First-principles data

B2GeIr5Sc2 (P4/mbm) | r2SCAN | volume: 13 Å³ per atom